O interstitial at the Σ3 (111)[1-10] symmetric tilt grain boundary in CsCl-type NiAl (minimum-energy interstitial configuration, one solute per 0.57 nm²) was studied in r2SCAN meta-GGA (remark: not checked against measurements), where its segregation energy, E_seg, with the solute at an interstitial site in bulk NiAl as reference (negative for attraction) equals -1.41 eV.

interstitial N at the coincidence interface of NiAl(110) with Ta-terminated WC-type TaN(0001) (lowest-energy interstitial site, 1 solute per 1.51 nm², 13:20 surface-cell coincidence, twist 16.1°, TaN strain 1.5% and -0.6%) was studied in r2SCAN meta-GGA (remark: not checked against measurements; an idealized interface, with no sites tried inside the TaN), where its segregation energy, E_seg, with the solute at an interstitial site in bulk NiAl as reference (negative for attraction) equals -2.81 eV.

interstitial B at the coincidence interface of NiAl(110) with two sheets of graphene (one solute atom in 1.04 nm², cells matched 9:20 at the surfaces, in-plane twist 30°, graphene strains 0.8% and -1.2%) was studied in rev-vdW-DF2 (remark: not checked against measurements; an idealized interface, with no sites tried inside the graphene), where its segregation energy of the most favorable segregation site, with respect to an interstitial site in bulk NiAl (negative for binding) equals -2.04 eV.

Within DFT (PBEsol), interstitial O at the coincidence interface of NiAl(110) with Si-terminated 3C-SiC(111) (one solute atom per 1.16 nm², matched at 10:14 surface cells, rotated by 10.9°, SiC strained by 1.4% and -0.6%) (remark: not checked against measurements; an idealized interface, with no sites tried inside the SiC) is found to have a segregation energy of the most favorable segregation site, with respect to an interstitial site in bulk NiAl (negative for binding) of -3.00 eV.